* Na₃B₆O₁₀Cl (P2₁2₁2₁, no. 19): r2SCAN + SOC spin-orbit-induced spin splitting in the valence band 1 meV, conduction-band spin splitting 0.00 meV
* AlPtMg (Pnma, no. 62): r²SCAN abs(C_Q) for Al 4.42 MHz, highest-frequency Al NQR line 1.24 MHz
* HgK₂CsF₆ (P2₁/c, no. 14): r²SCAN electron occupation of the 5p subshell per cesium atom 5.9, centre of gravity of the occupied Cs 5p states with respect to the top of the valence band -5.76 eV, electron occupation of the 3p subshell per potassium atom 6.0, centre of gravity of the occupied K 3p states with respect to the top of the valence band -10.68 eV, electron occupation of the 5d subshell per mercury atom 9.5, centre of gravity of the occupied Hg 5d states with respect to the top of the valence band -5.07 eV
* Sn₃Ti₄Sc₂N₃ (C2/c, no. 15), 119Sn Mössbauer effect: r²SCAN ⟨δ⟩ relative to CaSnO₃ or SnO₂ 2.04 mm/s
* MoSb₂O₆ (P-1, no. 2): HSE06 computed lowest direct bandgap 2.40 eV, computed E_gap with SO coupling 2.40 eV, computed lowest direct bandgap including spin-orbit interaction 2.40 eV
* La₃CmO₄Cl₄ (Pmm2, no. 25): r²SCAN closest curium–oxygen separation 2.32 angstrom, first-neighbor distance r(La–O) 2.38 angstrom, first-neighbor distance r(La–Cl) 3.15 angstrom, closest curium–chlorine separation 3.16 angstrom
* pyrochlore Gd₂Ge₂O₇: r²SCAN B/G ratio 1.81, longitudinal sound velocity v_L 6.94 km s⁻¹, transverse elastic wave velocity v_t 3.92 km s⁻¹, Debye sound velocity v_D 4.36 km s⁻¹, Debye temperature (Θ_D) 577 K, minimum lattice thermal conductivity 1.6 W/(m·K)
* MgCu₂Br₄ (I-42m, no. 121): r2SCAN+rVV10 average electron effective mass 0.28 mₑ
* C6H12N2O8 (P21/c): r2SCAN+rVV10 energy separation ΔE to the next valence band 0.00 eV
* SnTe₂ (P6₃mc, no. 186): HSE06 computed E_gap with SO coupling 0.00 eV
* C₁₆H₁₅NO₄S (P-1, no. 2): r2SCAN+rVV10 heat of formation -0.20 eV atom⁻¹
* AgBaP₃O₉ (P2₁2₁2₁, no. 19): r²SCAN K_0 40 GPa
* Y2Pd3AgAl4 (P-4m2): r²SCAN heat of formation -0.76 eV atom⁻¹
* Al₂Cu₂RhNiHf₂ (P-4m2, no. 115): r²SCAN reflectivity at 450 nm 42 %, reflectivity at 550 nm 38 %, reflectivity at 633 nm 45 %, reflectivity at 650 nm 48 %
* Cs₃Ge₂BO₇ (C2/c, no. 15): r²SCAN convex hull distance ΔE_hull 0.0 meV per atom, E_coh 4.85 eV atom⁻¹, density 4.67 g/cm³
* C10H9BrClNO2 (P21): r2SCAN+rVV10 first-neighbor distance r(H–N) 1.03 angstrom, first-neighbor distance r(C–H) 1.08 angstrom, first-neighbor distance r(C–O) 1.22 angstrom, minimum C–C interatomic distance 1.39 angstrom, first-neighbor distance r(C–Cl) 1.82 angstrom, first-neighbor distance r(C–Br) 1.90 angstrom
* Sn₃Ga₃Y₂ (Pmmm, no. 47): r²SCAN unscreened free-electron (Drude) plasma energy 5.90 eV, lowest principal unscreened plasma frequency 4.88 eV, position of the lowest plasmon resonance 13.94 eV, −Re(ε)/Im(ε) at a wavelength of 633 nm 0.60, solar absorptance of an opaque sample 26 %, visible transmittance T_vis at a film thickness of 10 nm 14 %
* K3PmY2S6 (C2/m): r2SCAN+rVV10 first-neighbor distance r(Y–S) 2.76 angstrom, first-neighbor distance r(Pm–S) 2.82 angstrom, first-neighbor distance r(K–S) 3.14 angstrom
* PtNi₃Cr (C2/m, no. 12): r²SCAN product of resistivity and electron mean free path along the least favourable axis 19.4 ×10⁻¹⁶ Ω m², charge-current spin polarization P_j 20 %
* AgPtLa (Pmma, no. 51): r²SCAN volume-normalised absorption cross-section of a small spherical particle in water over 400–700 nm 18 μm²/μm³, volume-normalised absorption cross-section of a small spherical particle in water over 700–1350 nm 7.5 μm²/μm³
* C₉H₁₃FN₆O₃ (P-1, no. 2): r2SCAN+rVV10 m*_DOS (electrons) 3.7 mₑ, effective density of states in the conduction band at 300 K 1.8e+20 cm^-3, CB1–CB2 separation 0.01 eV, hole effective mass 8.2 mₑ, valence band DOS mass 6.0 mₑ, 300 K effective density of valence-band states N_V 3.7e+20 cm^-3
* Ti₂Zr₄C₃Sb₃ (C2/c, no. 15): r²SCAN plasma frequency ω_p 3.95 eV, root-mean-square Fermi velocity 4.39 ×10⁵ m/s, interconnect figure of merit ρλ 14.5 ×10⁻¹⁶ Ω m², minimum plasma frequency 2.87 eV, maximum plasma energy ħω_p 4.41 eV, resistivity scaling figure of merit ρλ for the best axis 11.6 ×10⁻¹⁶ Ω m²
* Al₄Ag₄Ba (P4₂/nmc, no. 137): r²SCAN average volume per atom 20.4 Å3/atom
* Rh₃Fe₄ (I4/mmm, no. 139): r²SCAN (remark: metallic, and in good metals electrons carry most of the heat) B/G ratio 2.28, longitudinal sound velocity v_L 5.79 km s⁻¹, transverse elastic wave velocity v_t 3.05 km s⁻¹, Debye sound velocity v_D 3.41 km s⁻¹, Debye temperature (Θ_D) 430 K, minimum lattice thermal conductivity 1.2 W/(m·K)